{"formula": "HfWSe4", "sg": "C2/m", "xc": "OFR2", "electronic DOS in a window of about ±0.2 eV centered on the Fermi energy [states/eV per atom]": 0.552}